formula, system, functional, result
SiGeO4 with the CAN topology at 342 K and 6 bar, Cl2 as the sole adsorbate, r²SCAN-D4, heat of adsorption 35.1 kJ/mol
ATO-type AlPO4 at 320 K and 2.5 bar, CF4 alone, r²SCAN-D4, heat of adsorption 33.3 kJ/mol
SiO2 with the ATS framework at 360 K and 8 bar, Cl2 as the sole adsorbate, PBE-D4, heat of adsorption 31.8 kJ/mol; barrier through the crystal 2.41 RT; log10 of the Henry constant in mmol/(g bar) 1.09